Calculated properties

Q: What does HSE06-D3(BJ)//r2SCAN+rVV10 give for the reaction O-Si(OMe)3* + H2O → O-Si(OH)(OMe)2* + MeOH (co-reactant's ligand exchange; following O-H* + Si(OMe)4 → O-Si(OMe)3* + MeOH; the grafted Si is bonded to one O of the surface) on amorphous SiO$_2$ surface with an OH density of 4.1 nm⁻² (1.45 nm² cell) (remark: not checked against measurements; one patch of a glass that a learned potential made)?
A: The E$_{ads}$ before reaction (negative = bound) is -0.46 eV, the reaction energy from separated reactants to separated products is 0.22 eV, the E(separated products, best site found) − E(separated reactants) is 0.01 eV, the reaction energy ΔE, separated reactants → adsorbed products (before desorption) is -0.10 eV and the desorption energy of the gas-phase product is 0.31 eV.